{"compound": "ZrBe₁₃", "space_group": "Fm-3c", "method": "DFT-r2SCAN", "dω/dP of the highest-frequency Γ-point mode [cm⁻¹ per GPa]": 6.76, "Grüneisen parameter γ of the highest Γ-point mode": 1.13, "dω/dP of the highest Raman-active mode [cm⁻¹ per GPa]": 7.33, "smallest zone-centre mode Grüneisen parameter γi (ω > 50 cm⁻¹)": 0.80, "B (hydrostatic compression) [GPa]": 127, "frequency of the highest optical mode at q = 0 neglecting LO–TO splitting [cm-1]": 757}
{"compound": "WGeAs", "space_group": "C2/m", "method": "DFT-r2SCAN", "dω/dP of the highest-frequency Γ-point mode [cm⁻¹ per GPa]": 2.66, "Grüneisen parameter γ of the highest Γ-point mode": 1.52, "dω/dP of the highest Raman-active mode [cm⁻¹ per GPa]": 2.66, "smallest zone-centre mode Grüneisen parameter γi (ω > 50 cm⁻¹)": 0.46, "B (hydrostatic compression) [GPa]": 158, "frequency of the highest optical mode at q = 0 neglecting LO–TO splitting [cm-1]": 276}
{"compound": "YTaC₂", "space_group": "R-3m", "method": "DFT-r2SCAN", "dω/dP of the highest-frequency Γ-point mode [cm⁻¹ per GPa]": 3.52, "Grüneisen parameter γ of the highest Γ-point mode": 1.13, "dω/dP of the highest Raman-active mode [cm⁻¹ per GPa]": 3.52, "smallest zone-centre mode Grüneisen parameter γi (ω > 50 cm⁻¹)": 1.13, "B (hydrostatic compression) [GPa]": 220, "frequency of the highest optical mode at q = 0 neglecting LO–TO splitting [cm-1]": 688}
{"compound": "Zr₆N₅", "space_group": "C2/m", "method": "DFT-r2SCAN", "dω/dP of the highest-frequency Γ-point mode [cm⁻¹ per GPa]": 3.46, "Grüneisen parameter γ of the highest Γ-point mode": 1.47, "dω/dP of the highest Raman-active mode [cm⁻¹ per GPa]": 3.46, "smallest zone-centre mode Grüneisen parameter γi (ω > 50 cm⁻¹)": 1.13, "B (hydrostatic compression) [GPa]": 226, "frequency of the highest optical mode at q = 0 neglecting LO–TO splitting [cm-1]": 533}
{"compound": "LaPd2GeSb", "space_group": "P4/nmm", "method": "r²SCAN+rVV10", "dω/dP of the highest-frequency Γ-point mode [cm⁻¹ per GPa]": 4.29, "Grüneisen parameter γ of the highest Γ-point mode": 2.08, "dω/dP of the highest Raman-active mode [cm⁻¹ per GPa]": 4.29, "smallest zone-centre mode Grüneisen parameter γi (ω > 50 cm⁻¹)": 1.21, "B (hydrostatic compression) [GPa]": 111, "frequency of the highest optical mode at q = 0 neglecting LO–TO splitting [cm-1]": 227}
{"compound": "Sc₂Rh₃Ge₅", "space_group": "C2/c", "method": "DFT-r2SCAN", "dω/dP of the highest-frequency Γ-point mode [cm⁻¹ per GPa]": 4.15, "Grüneisen parameter γ of the highest Γ-point mode": 1.77, "dω/dP of the highest Raman-active mode [cm⁻¹ per GPa]": 4.36, "smallest zone-centre mode Grüneisen parameter γi (ω > 50 cm⁻¹)": -0.24, "B (hydrostatic compression) [GPa]": 136, "frequency of the highest optical mode at q = 0 neglecting LO–TO splitting [cm-1]": 319}
{"compound": "Ta₂AlC MAX phase", "space_group": "P6₃/mmc", "method": "DFT-r2SCAN", "dω/dP of the highest-frequency Γ-point mode [cm⁻¹ per GPa]": 3.26, "Grüneisen parameter γ of the highest Γ-point mode": 1.02, "dω/dP of the highest Raman-active mode [cm⁻¹ per GPa]": 1.51, "smallest zone-centre mode Grüneisen parameter γi (ω > 50 cm⁻¹)": 1.00, "B (hydrostatic compression) [GPa]": 209, "frequency of the highest optical mode at q = 0 neglecting LO–TO splitting [cm-1]": 667}
{"compound": "Gd₃CuO₆", "space_group": "P-1", "method": "r²SCAN+U", "dω/dP of the highest-frequency Γ-point mode [cm⁻¹ per GPa]": 5.98, "Grüneisen parameter γ of the highest Γ-point mode": 1.26, "dω/dP of the highest Raman-active mode [cm⁻¹ per GPa]": 5.12, "smallest zone-centre mode Grüneisen parameter γi (ω > 50 cm⁻¹)": 0.25, "B (hydrostatic compression) [GPa]": 135, "frequency of the highest optical mode at q = 0 neglecting LO–TO splitting [cm-1]": 639}